First-principles data

We ran DFT (LDA) on the (11-20) surface of TiPtGa in P63/mmc (6.5 Å film) and found that its work function Φ is 5.03 eV. We ran WC on the (100) surface of Mg3WRh4 in I4/mmm (10.9 Å film) and found that its work function Φ is 4.14 eV.